First-principles data

crystal & space group & system & functional & remark & result \\
\hline
alpha-Al2O3 & R-3c & interstitial Fe, neutral, 2 unpaired electrons, 1e20 defects/cm³, averaged over directions & HSE06 (partly with r2SCAN force constants) + T-matrix and Boltzmann transport & the same calculation in r2SCAN missed its lab check; leaves out scattering by the defect's spin or reorientation; may not be converged in the phonon mesh & lattice thermal conductivity κL at 300 K for a boundary mean free path of 20 nm 10.2 W/mK; lattice thermal conductivity κL at 300 K for a boundary mean free path of 100 nm 15.1 W/mK; lattice thermal conductivity κL at 300 K for a boundary mean free path of 1000 nm 21.1 W/mK \\
indium(III) arsenide & - & Alᵢ defect, charge +3, no free-carrier scattering, 1e20 defects/cm³ & r2SCAN + T-matrix and Boltzmann transport & this method missed its lab check on dopants that give free carriers; the defect's scattering is probably a little low; the host's gap nearly or wholly closes in this functional & lattice thermal conductivity at 300 K with defect scattering from force-constant changes only (defect mass neglected) 13.7 W/mK \\
indium gallium zinc oxide & R3m, rhombohedral & Au_{In} defect, ordered model, neutral, 1e20 defects/cm³ & PBEsol (partly with r2SCAN force constants) + T-matrix and Boltzmann transport & the same calculation in r2SCAN missed its lab check; the real, disordered material conducts heat much less well & κL (⊥ c, 300 K) 21.6 W/mK; κph(300 K) along c 14.8 W/mK \\
gallium(III) arsenide & - & Ir_{Ga} defect, neutral, 1e20 defects/cm³ & PBEsol (partly with r2SCAN force constants) + T-matrix and Boltzmann transport & the same calculation in r2SCAN missed its lab check; rough, as its electronic state depends on the k-points; the force constants are rough; sensitive to a small gap between the defect's levels & lattice thermal conductivity κL at 300 K for a boundary mean free path of 20 nm 4.41 W/mK; lattice thermal conductivity κL at 300 K for a boundary mean free path of 100 nm 7.32 W/mK; lattice thermal conductivity κL at 300 K for a boundary mean free path of 1000 nm 9.92 W/mK \\
zinc(II) oxide & - & Pd_{Zn} defect, charge +1, 3 unpaired electrons, no free-carrier scattering, averaged over directions & HSE06 (partly with r2SCAN force constants) + T-matrix and Boltzmann transport & the same calculation in r2SCAN missed its lab check on dopants that give free carriers; the defect's scattering is probably a little low; leaves out scattering by the defect's spin or reorientation & κph (T = 300 K, n_def = 1 × 10¹⁷ cm⁻³) 54.1 W/mK; lattice component of the thermal conductivity at 300 K with 1 × 10¹⁸ defects per cm³ 53.8 W/mK; κph (T = 300 K, n_def = 1 × 10¹⁹ cm⁻³) 51.3 W/mK; 300 K lattice thermal conductivity at a defect density of 1E20 cm-3 39.4 W/mK; lattice thermal conductivity at 300 K for a defect concentration of 1 × 10²¹ cm⁻³ 19.6 W/mK \\
bixbyite indium(III) oxide & - & Nᵢ defect, charge +3, no free-carrier scattering, 1e20 defects/cm³ & PBEsol (partly with r2SCAN force constants) + T-matrix and Boltzmann transport & the same calculation in r2SCAN missed its lab check on dopants that give free carriers; the defect's scattering is probably a little low; rough, as an atom is too loosely held to be harmonic & lattice thermal conductivity at 300 K with defect scattering from force-constant changes only (defect mass neglected) 8.98 W/mK \\
aluminum nitride & - & Fe_{Al} defect, charge +2, 3 unpaired electrons, no free-carrier scattering, 1e20 defects/cm³ & r2SCAN + T-matrix and Boltzmann transport & this method missed its lab check on dopants that give free carriers; the defect's scattering is probably a little low; leaves out scattering by the defect's spin or reorientation; rough, as its electronic state depends on the k-points; the force constants are rough & κL (⊥ c, 300 K) 118 W/mK; κph(300 K) along c 126 W/mK \\
C & Fd-3m & interstitial Ar, neutral, 1e20 defects/cm³ & HSE06 (partly with r2SCAN force constants) + T-matrix and Boltzmann transport & the same calculation in r2SCAN missed its lab check; from a small supercell, whose images affect the defect strongly & lattice thermal conductivity κL at 300 K for a boundary mean free path of 20 nm 60.9 W/mK; lattice thermal conductivity κL at 300 K for a boundary mean free path of 100 nm 156 W/mK; lattice thermal conductivity κL at 300 K for a boundary mean free path of 1000 nm 299 W/mK \\
4H-silicon carbide & - & Ba_{C} defect, 4H polytype, hexagonal (h) C site, charge +2, 2 unpaired electrons, no free-carrier scattering, 1e20 defects/cm³ & PBEsol (partly with r2SCAN force constants) + T-matrix and Boltzmann transport & the same calculation in r2SCAN missed its lab check on dopants that give free carriers; the defect's scattering is probably a little low; leaves out scattering by the defect's spin or reorientation; from a small supercell, whose images affect the defect strongly; sensitive to a small gap between the defect's levels & κL (⊥ c, 300 K) 114 W/mK; κph(300 K) along c 107 W/mK \\
indium(III) nitride & - & Oᵢ defect, charge +1, 1 unpaired electron, no free-carrier scattering, averaged over directions & PBEsol (partly with r2SCAN force constants) + T-matrix and Boltzmann transport & the same calculation in r2SCAN missed its lab check on dopants that give free carriers; the defect's scattering is probably a little low; leaves out scattering by the defect's spin or reorientation; from a small supercell, whose images affect the defect strongly; the host's gap nearly or wholly closes in this functional; rough, as an atom is too loosely held to be harmonic & κph (T = 300 K, n_def = 1 × 10¹⁷ cm⁻³) 112 W/mK; lattice component of the thermal conductivity at 300 K with 1 × 10¹⁸ defects per cm³ 110 W/mK; κph (T = 300 K, n_def = 1 × 10¹⁹ cm⁻³) 93.1 W/mK; 300 K lattice thermal conductivity at a defect density of 1E20 cm-3 49.1 W/mK; lattice thermal conductivity at 300 K for a defect concentration of 1 × 10²¹ cm⁻³ 17.0 W/mK \\
gallium(III) nitride & - & Cr_{Ga} defect, neutral, 3 unpaired electrons, 1e20 defects/cm³, averaged over directions & r2SCAN + T-matrix and Boltzmann transport & this method missed its lab check; leaves out scattering by the defect's spin or reorientation & κ_lat at 300 K with the defects modeled as pure mass disorder 213 W/mK; κ_lat at 300 K with the defect modeled as a pure force-constant perturbation 128 W/mK \\
zinc-blende boron nitride & - & Mgᵢ defect, neutral & r2SCAN + T-matrix and Boltzmann transport & this method missed its lab check & κph (T = 300 K, n_def = 1 × 10¹⁷ cm⁻³) 810 W/mK; lattice component of the thermal conductivity at 300 K with 1 × 10¹⁸ defects per cm³ 775 W/mK; κph (T = 300 K, n_def = 1 × 10¹⁹ cm⁻³) 578 W/mK; 300 K lattice thermal conductivity at a defect density of 1E20 cm-3 247 W/mK \\